First-principles data

## pyrochlore Sn2Nd2O7
r²SCAN results
remark: 4f moments left out
magnetic moment: 0.0 μB/atom

## Ta2Te3 (C2/m)
HSE06 with spin-orbit coupling results
narrowing of HSE06's band gap by spin-orbit coupling: 0.00 eV
band gap by HSE06 without spin-orbit coupling: 0.00 eV

## LiSnCl3 (R3c)
r²SCAN+rVV10 results
bulk modulus: 16 GPa

## α-AgSbS2 (C2/c)
HSE results
calculated least direct gap: 2.14 eV
calculated band gap with spin-orbit coupling: 1.96 eV
experimental value: band gap 1.7 eV (miargyrite)